Simulation summary

| Crystal | Space group | Case | Functional | Remark | Result |
|---|---|---|---|---|---|
| AuPd | I41/amd | on the lattice of PtPd | HSE06 | - | density of states within about 0.2 eV of the Fermi level 0.223 states/eV per atom |
| Al$_4$Ga$_2$CuY | P4/mmm | - | HSE06 | - | density of states within about 0.2 eV of the Fermi level 0.227 states/eV per atom |
| hexagonal SnPt | - | -0.8% (11$\bar{2}$0) biaxial strain | LDA | - | density of states within about 0.2 eV of the Fermi level 0.372 states/eV per atom; mean Fermi velocity 9.653 10⁵ m/s |
| EuMn2As2 | P-3m1 | - | SOGGA | not the ground state | density of states within about 0.2 eV of the Fermi level 0.969 states/eV per atom; spin polarisation near the Fermi level 39.62 %; largest spin moment on one atom 6.416 μB |
| In$_4$NAs$_3$ | P3m1 | pressurized to 4.5 GPa | AM05 | - | density of states within about 0.2 eV of the Fermi level 0.094 states/eV per atom |
| Pd$_5$FeV$_2$ | I4/mmm | - | PBEsol+SOC | - | density of states within about 0.2 eV of the Fermi level 1.077 states/eV per atom; largest spin moment on one atom 3.169 μB; largest orbital moment on one atom, in size 0.083 μB |
| InAlCd$_4$Sr$_2$Si$_2$ | C2 | at the lattice parameters of Sr$_2$Zn$_4$AlInSi$_2$ | r²SCAN+SOC | - | density of states within about 0.2 eV of the Fermi level 0.207 states/eV per atom |
| SnGe$_3$Pb$_6$ | I$\bar{4}$m2 | - | optB86b-vdW | - | density of states within about 0.2 eV of the Fermi level 0.234 states/eV per atom |
| hcp aluminium | - | shear strain of +3.6% between the [1$\bar{1}$00] and [0001] directions | PBEsol | - | density of states within about 0.2 eV of the Fermi level 0.416 states/eV per atom; mean Fermi velocity 14.51 10⁵ m/s; shear stress 0.763 GPa |
| NiPtIrTi | Pmmm | - | r²SCAN+SOC | - | density of states within about 0.2 eV of the Fermi level 0.766 states/eV per atom |
| Nb$_3$C$_2$ | R$\bar{3}$c | - | PBEsol | - | density of states within about 0.2 eV of the Fermi level 0.529 states/eV per atom; shear modulus (Hill average) 138.1 GPa; Young's modulus (Hill average) 354.4 GPa; elastic constant C11 448.0 GPa; elastic constant C12 178.0 GPa; elastic constant C13 188.6 GPa |
| In$_5$N$_4$Sb | R3m | - | PBEsol | - | density of states within about 0.2 eV of the Fermi level 0.144 states/eV per atom |
| Ir$_3$TaTi$_4$ | I4/mmm | - | LAK | - | density of states within about 0.2 eV of the Fermi level 0.405 states/eV per atom |
| W2SnS4Se2 | P3m1 | - | optB88-vdW | - | density of states within about 0.2 eV of the Fermi level 0.178 states/eV per atom |
| AgAu$_3$ | Pmm2 | pressurized to 4.5 GPa | r²SCAN | - | density of states within about 0.2 eV of the Fermi level 0.310 states/eV per atom; mean Fermi velocity 10.96 10⁵ m/s |
| AuGePSe | R3m | - | HSE12s | - | density of states within about 0.2 eV of the Fermi level 0.066 states/eV per atom |
| Sn$_2$Mg$_2$Sr | I4/mmm | -1.2% uniaxial deformation along [110] | PBEsol | - | density of states within about 0.2 eV of the Fermi level 0.400 states/eV per atom; energy relative to the unstrained cell 0.593 meV/atom; uniaxial stress, positive in tension -0.570 GPa |
| NbK$_2$F$_4$ | I4/mmm | - | LDA | - | density of states within about 0.2 eV of the Fermi level 0.658 states/eV per atom |
| Ag$_3$Au$_2$ | R$\bar{3}$m | - | LDA | - | density of states within about 0.2 eV of the Fermi level 0.261 states/eV per atom |
| CdCa$_2$NSb | P4/mmm | at the lattice parameters of Ca$_2$ZnNSb | r²SCAN | - | density of states within about 0.2 eV of the Fermi level 0.045 states/eV per atom |
| Al$_2$Ga$_3$N$_4$P | R3m | -0.5% (10$\bar{1}$0) biaxial strain | PBEsol | - | density of states within about 0.2 eV of the Fermi level 0.066 states/eV per atom; energy relative to the unstrained cell 0.645 meV/atom; mean in-plane stress, positive in tension -1.659 GPa |
| Sc$_2$GeTe | P6$_3$/mmc | +3.6% uniaxial deformation along [11$\bar{2}$0] | PBEsol | - | density of states within about 0.2 eV of the Fermi level 0.225 states/eV per atom; energy relative to the unstrained cell 7.827 meV/atom; uniaxial stress, positive in tension 3.134 GPa |
| Cu$_2$PtTi | P4/mmm | - | SCAN | - | density of states within about 0.2 eV of the Fermi level 1.149 states/eV per atom; mean Fermi velocity 2.645 10⁵ m/s |
| AgNi$_4$Zr | F$\bar{4}$3m | - | r²SCAN+SOC | - | density of states within about 0.2 eV of the Fermi level 0.622 states/eV per atom |